Simulation summary

Pd at the Σ13 (431)[-111] symmetric tilt grain boundary in bcc Mo, substituting on the most open Mo site, one solute atom per 1.01 nm² | DFT (r2SCAN) (remark: this method missed its lab check) | ΔE_seg (bulk Mo substitutional reference, negative = exothermic segregation): -0.57 eV
bare Ta(110), ordered monolayer of the phosphonic acid C8H19O3P (R-PO(OH)2 → RPO3* + H2, R = octyl), 4.35 molecules per nm², 1 per cell | optB88-vdW on rev-vdW-DF2 geometries (remark: not checked against measurements) | grafting energy per molecule from the vapour onto the ungrafted surface (favourable when negative): -4.83 eV
HfO2 in Pca21, La on Hf's site next to N on O's site, in its lowest form at each charge | hybrid DFT (HSE06) (remark: not checked against measurements) | relaxation volume in charge state +1 with the Fermi level at the valence band maximum: 15.9 Å^3 | relaxation volume at charge +1, Fermi level at the bottom of the conduction band: 17.3 Å^3
the gas-phase reaction In(iPr-amd)3 → In(iPr-amd)2 + iPr-amd, iPr-amd: N,N'-diisopropylacetamidinato | a collision-limit estimate on r2SCAN-D4//PBE0-D3(BJ) (remark: not checked against measurements) | common logarithm of an upper bound on the high-pressure-limit rate constant in s⁻¹ at 400 °C: -2.2
amorphous ternary oxide containing indium and zinc in a mole ratio of 1 to 2, Zn atom (bonded to 4 O; 3.69 Å from the defect) at an O vacancy holding two H (charge +2; as one H on metal and a hydroxyl; the missing O was bonded to 2 In and 2 Zn; nearest metals Zn at 1.9 Å, In at 2.4 Å, Zn at 2.7 Å, In at 2.7 Å and Zn at 3.1 Å) | DFT (r2SCAN) (remark: not checked against measurements; a learned potential made the glass; without the cell's charged background, about 0.2 eV higher per unit of positive charge; with the core hole its sign may differ) | Zn 1s binding energy shift without final-state effects, relative to the Zn average in the defect-free film: -0.14 eV | Zn 1s binding energy shift in the initial-state approximation, relative to the same atom without the defect: -0.12 eV
SiMe3Cl adsorbed on AlN(0001), with three F for every four top Al atoms, coverage 1.00 per nm², reacted: split into SiC3H9 (on F) and Cl (on Al), 1 Si-Cl bond opened | r2SCAN+rVV10 (remark: not checked against measurements; the slab has an unscreened polarization field; other products may be lower) | reactive adsorption energy from the gas (negative if exothermic): -2.11 eV
sinoite (Si₂N₂O), vacancy-H pair (V_O–Hᵢ), in the q = +1 charge state | DFT (r2SCAN) (remark: such values missed their lab check; the H fills the vacancy) | initial-state ΔEB(N 1s) w.r.t. perfect crystal (avg. of 4 atoms at r = 2.7 Å from defect center, lower-valued of 2 site types at this r): 1.04 eV | nitrogen 1s initial-state chemical shift in binding energy, referenced to the perfect lattice and averaged over the 2 atoms in the higher-valued of 2 distinct sets lying 2.7 Å from the centre of the defect: 1.12 eV | initial-state O 1s core-level binding-energy shift relative to the perfect crystal, averaged over 2 atoms 3.3 Å from the defect center: 0.66 eV | initial-state N 1s core-level binding-energy shift relative to the perfect crystal, averaged over 2 atoms 3.6 Å from the defect center: 0.62 eV
MoF₆/TiN(111) (Ti-terminated, clean), 1.08 intact molecules per nm² | vdW-DF2 (remark: the same calculation in r2SCAN+rVV10 missed its lab check; at best metastable, as a reacted form is lower in r2SCAN+rVV10) | adsorption energy, negative when adsorption is favourable: -4.68 eV
RuAl in Pm-3m, freestanding 1.12-nm-thick (111)-oriented thin film, 13 atomic layers thick, Al-terminated top and bottom, top side covered with 6.5 ordered O adatoms per nm² | DFT (r2SCAN) (remark: not checked against measurements) | E_ads per O atom (vs. ½ O₂, negative = exothermic, ZPE excluded): -2.76 eV
TaN in Fm-3m, mode I cleavage on (111), cleaved between atomic layers 1.27 Å apart, one surface Ta-terminated and the other N-terminated | PBEsol on rescaled r2SCAN geometries (remark: not checked against measurements; in r2SCAN the structure is unstable, or nearly so, even before it's strained) | ideal cleavage strength (rigid separation, estimated at the opening where the r2SCAN stress peaks): 45.6 GPa
ZrN in Fm-3m, uniaxial tension along [111] superimposed on a constant hydrostatic tensile stress of 2 GPa, other stress components relaxed, stress and strain relative to the hydrostatic state | DFT (r2SCAN) (remark: past the first instability in r2SCAN) | Cauchy stress at 35% tensile strain: 86.9 GPa | Cauchy stress at 37.5% tensile strain: 89.2 GPa | Cauchy stress at 40% tensile strain: 90.4 GPa | Cauchy stress at 42.5% tensile strain: 91.1 GPa | Cauchy stress at 45% tensile strain: 90.7 GPa | Cauchy stress at 47.5% tensile strain: 89.3 GPa
amorphous In-Ga oxide (In:Ga = 3:1), In atom (bonded to 6 O; 3.75 Å from the defect) at an O vacancy holding one H (charge -1; as H on metal; the missing O was bonded to 4 In; nearest metals In at 1.7 Å, In at 2.3 Å, In at 2.4 Å, In at 2.7 Å and In at 3.2 Å) | DFT (r2SCAN) (remark: such values missed their lab check, which had only other elements; a learned potential made the glass; it may ionize in a larger cell; metals trap two of the electrons, and in HSE06 such forms are almost never as stable as charge +1) | ¹¹⁵In nuclear quadrupole coupling constant (C_Q): 173 MHz | electric-field-gradient (EFG) asymmetry η: 0.18
Ru in P6₃/mmc, cleavage along a (0001) plane doped with Ta at Ru sites, 5.26 Ta atoms/nm² (1 per 3 primitive surface cells), charge-neutral supercell, cleaved between atomic layers 2.13 Å apart | PBEsol on rescaled r2SCAN geometries (remark: not checked against measurements) | ideal work of separation to form two relaxed surfaces: 5.81 J/m2
the gas-phase ligand exchange Ti(CH3)2Cp2 + Si2H6 → TiH(CH3)Cp2 + CH3SiH2SiH3 | r2SCAN-D4//ωB97X-D3(BJ) (remark: not checked against measurements) | ΔH‡(298 K) relative to separated reactants on the singlet surface: 110.9 kJ mol⁻¹
gas-phase insertion reaction of SiHCl with SiBr₄ giving SiHBrClSiBr₃ | transition-state theory with Eckart tunneling on ωB97M-V//ωB97X-D3(BJ) (remark: this method missed its lab check on rates; may be far slower at low pressure) | log10 of the high-pressure-limit rate constant (cm³ molecule⁻¹ s⁻¹) at 100 °C: -16.0 | log10 of the high-pressure-limit rate constant (cm³ molecule⁻¹ s⁻¹) at 200 °C: -15.6 | log10 of the high-pressure-limit rate constant (cm³ molecule⁻¹ s⁻¹) at 300 °C: -15.3 | log10 of the high-pressure-limit rate constant (cm³ molecule⁻¹ s⁻¹) at 400 °C: -15.1
P_Si–H complex near the Si(001)/Al₂O₃ interface, at a depth of 3.2 Å in Si, measured from interface 1 between its upper (001) face and Al₂O₃ | HISS (remark: one site in one model; includes a wider rearrangement of the stack; the passivant doesn't stay bonded at the defect; not checked against measurements) | passivation reaction energy ΔEr (products minus reactants, H₂ molecules as the atom reservoir, EF at mid-gap of Si): 0.82 eV